First-principles data

According to r2SCAN, rhombohedral intermetallic MnCo2Al4 (R-3m, #166) has a volume of 13.2 Å³ per atom. According to r2SCAN, monoclinic intermetallic Ba2Au2In (C2/c, #15) has a volume of 30.6 Å³ per atom.